Computed values

Task: estimate the r2SCAN molecular dynamics result for the recoil ejection of MgF from the surface of fluorinated MgO(111), with 13.1 bridging F per nm² (kick along the outward normal to the group MgF as a whole with ligands that it shared with its neighbours, which has 3 Mg-O, 2 Mg-F and 2 F-Mg bonds to the surface and whose Mg lies 0.96 Å below the highest atom, 0.91 nm² cell at 0 K, one trajectory after a recoil of 14.01 eV).
Answer: MgF kinetic energy perpendicular to the surface at 56 fs 5.11 eV, MgF kinetic energy perpendicular to the surface at 68.31 fs 3.82 eV, MgF kinetic energy perpendicular to the surface at 80.33 fs 2.87 eV, MgF kinetic energy perpendicular to the surface at 95.18 fs 2.04 eV and MgF kinetic energy perpendicular to the surface at 113.89 fs 1.50 eV